Formula & System & Method & Remark & Result \\
\hline
bare W(110) & reaction AlMe3 → C3H8Al* + H* (by C-H scission; AlMe3 = trimethylaluminium), 1.13 nm² cell & r2SCAN+rVV10 & not checked against measurements & adsorbed-product state energy with respect to the isolated reactants -2.81 eV \\
bond scission of adsorbed BH$_{2}$OH that gives BHOH* and H* on molybdenum (110) & - & rev-vdW-DF2 & not checked against measurements & reaction energy with each species adsorbed separately -0.05 eV \\
the reaction SiH2* → SiH* + H* on Co/Si-terminated CoSi(100) & - & RPBE//rev-vdW-DF2 & not checked against measurements & reaction energy with each species adsorbed separately 0.24 eV \\
elementary step HCN* + * → CH* + N* on Al$_{3}$Ta(110) with Al termination & - & optB88-vdW//rev-vdW-DF2 & not checked against measurements & reaction energy with each species adsorbed separately -0.59 eV \\
amorphous HfSiO4 & reaction Hf-O + H2O → Hf-OH + H-O of one molecule with one Hf-O bond, at one 1.87 Å bond picked for a low product, with the attacked Hf bonded to 6 O, and the leaving O to 2 Hf at an angle of 149° to the bond & PBE0-D3(BJ) on r2SCAN+rVV10 geometries & the same calculation in r2SCAN+rVV10 missed its lab check on reaction energies; a learned potential made the glass; other bonds change too; the search is unsure in glasses with a metal; the molecule splits at another bond first; the attacked bond doesn't fully break & Δ$_{r}$E relative to the infinitely separated molecule and glass, negative if exoergic -1.63 eV \\
bond scission of adsorbed Ru(C$_{2}$H$_{5}$) that gives Ru(CH$_{3}$CH)* and H* on ruthenium (0001) & - & r2SCAN+rVV10//rev-vdW-DF2 & this method puts whole depositions too far uphill & reaction energy with each species adsorbed separately -0.25 eV \\
amorphous HfO$_{2}$ surface bearing 6.7 OH groups per nm² & reaction OH* + imidazole → N2C3H3* + H2O, slab cell with a surface area of 1.19 nm² & ωB97M-V//r2SCAN+rVV10 & not checked against measurements; one patch of a glass that a learned potential made; other bonds change too & overall energy change of reaction from isolated reactants to isolated products 0.96 eV; byproduct desorption energy, E$_{des}$ 1.95 eV \\
CoO(CH$_{2}$CHCH$_{2}$)* dissociation into CoO* and CH$_{2}$CHCH$_{2}$* on Co(0001) & - & optB88-vdW//rev-vdW-DF2 & this method puts whole depositions too far uphill & reaction energy with each species adsorbed separately 0.33 eV \\
cleavage of the N,N'-dimethylacetamidinate ligand from adsorbed AlH(Me-amd) on Al/Ir-terminated IrAl(110) (both fragments remaining adsorbed) & Me-amd: N,N'-dimethylacetamidinate & RPBE//rev-vdW-DF2 & this method puts whole depositions too far uphill; a bond is so stretched that an adsorbate may be little more than its pieces & reaction energy with each species adsorbed separately 1.59 eV \\
amorphous Si$_{3}$N$_{4}$ with 4.3×10¹⁴ cm⁻² NH$_{2}$ and 4.3×10¹⁴ cm⁻² NH & reaction [C5H7O2]* + Mo(cht)(CO)3 → [C5H7O2]Mo(cht)(CO)2* + CO (Mo(cht)(CO)3 = tricarbonyl(cycloheptatriene)molybdenum) at a full inhibitor layer of acetylacetone (enol) (bound by Hacac + NH2* → C5H7O2* + NH3; 3.4 per nm²), slab cell with a surface area of 1.16 nm² & r2SCAN+rVV10 & not checked against measurements; its edge-sharing tetrahedra may be unusually reactive; one patch of a glass that a learned potential made; the slab has a lower form & adsorbed-product state energy with respect to the isolated reactants 0.43 eV; overall energy change of reaction from isolated reactants to isolated products 0.59 eV \\
acac(ads) + HCOOH(ads) → Hacac(ads) + HCOO(ads) on Rh(211) & Hacac: acetylacetone (enol), acac: acetylacetonate & r2SCAN+rVV10//rev-vdW-DF2 & not checked against measurements; the slab's lower magnetic state isn't used & reaction energy with each species adsorbed separately -0.63 eV \\
SiOCH, modeled as methylated amorphous SiO$_{2}$ with 2.8 Si-CH$_{3}$ and 1.4 OH per nm² & reaction GeH4 → GeH3* + H* (with the H going to the surface's O, opening one of the surface's Si-O bonds), slab cell with a surface area of 1.45 nm² & optB88-vdW//r2SCAN+rVV10 & not checked against measurements; one patch of a glass that a learned potential made; the slab may have a lower form & ΔE$_{rxn}$ (separated reactants → adsorbed products, surface annealed) 0.30 eV \\
Ti–I bond scission of TiI* to Ti* + I* over the Al termination of Al$_{3}$Ti(110) & - & rev-vdW-DF2 & this method puts whole depositions too far uphill & reaction energy with each species adsorbed separately 0.76 eV \\
Ta(CH$_{3}$O)$_{2}$(NH)(ads) → Ta(CH$_{3}$O)$_{2}$(ads) + NH(ads) on ε-TaN(10$\bar{1}$1) (N termination) & - & rev-vdW-DF2 & this method puts whole depositions too far uphill & reaction energy with each species adsorbed separately 0.42 eV \\
ZrSiO$_{4}$ glass & reaction Si-O + H2O → Si-OH + H-O of one molecule with one Si-O bond, single typical site, bond length 1.67 Å, target Si coordination: 4 O, leaving O coordination: 1 Si and 2 Zr, angles to the bond at O: 126°, 129° & PBE0-D3(BJ) on r2SCAN+rVV10 geometries & the same calculation in r2SCAN+rVV10 missed its lab check on reaction energies; a learned potential made the glass; other bonds change too; the search is unsure in glasses with a metal; the attacked bond doesn't fully break & Δ$_{r}$E relative to the infinitely separated molecule and glass, negative if exoergic 0.22 eV \\
transfer of one oxygen atom from adsorbed MoOCl to the Mo/N-terminated β-Mo$_{2}$N(001) surface to leave adsorbed MoCl & - & r2SCAN+rVV10//rev-vdW-DF2 & this method puts whole depositions too far uphill & reaction energy with each species adsorbed separately 1.38 eV \\
the reaction CH3CH* → CH3C* + H* on Ru/Si-terminated CsCl-type RuSi(110) & - & RPBE//rev-vdW-DF2 & not checked against measurements & reaction energy with each species adsorbed separately -0.08 eV \\
bond scission of adsorbed CH$_{3}$CH(CH$_{3}$)NCHCNC(CH$_{2}$)CH$_{2}$ that gives CH$_{3}$CH(CH$_{2}$)NCHCNC(CH$_{2}$)CH$_{2}$* and H* on nickel (111) & - & rev-vdW-DF2 & not checked against measurements & reaction energy with each species adsorbed separately 0.15 eV \\
Pt (111), bare & reaction HfCl4 → HfCl3* + Cl* at a full inhibitor layer of aniline (bound by aniline → aniline*; 1.8 per nm²), slab cell with a surface area of 1.67 nm² & optB88-vdW//r2SCAN+rVV10 & not checked against measurements & adsorbed-product state energy with respect to the isolated reactants -1.79 eV \\
elementary step CHNH* + * → HCN* + H* on NiSi$_{2}$(111) with Si termination & - & optB88-vdW//rev-vdW-DF2 & not checked against measurements & reaction energy with each species adsorbed separately 0.28 eV \\
clean Si(001)-2×1 & reaction Te (adatom) + Si (top layer) → Te (top layer) + Si (adatom) (an adatom's exchange into the top layer), 2.36 nm² cell & RPBE//r2SCAN+rVV10 & not checked against measurements & reaction energy (ΔE$_{rxn}$) 0.77 eV \\
surface reaction SiF$_{3}$I* → SiF$_{2}$I* + F* on the Si-terminated IrSi(011) surface (axes b < a < c) & - & r2SCAN+rVV10//rev-vdW-DF2 & not checked against measurements & reaction energy with each species adsorbed separately -1.81 eV \\
CNH* → NH* + C* on Si-terminated TaSi$_{2}$(10$\bar{1}$2) & - & r2SCAN+rVV10//rev-vdW-DF2 & not checked against measurements; the surface itself rearranges & reaction energy with each species adsorbed separately -0.52 eV \\
the reaction OSiO* → SiO* + O* on Al-terminated γ-TiAl(110) & - & r2SCAN+rVV10//rev-vdW-DF2 & not checked against measurements; the slab's lower magnetic state isn't used & reaction energy with each species adsorbed separately -0.37 eV \\